Computed values

* Te2O5 (P21): DFT (r2SCAN) bulk modulus B<sub>0</sub> 52 GPa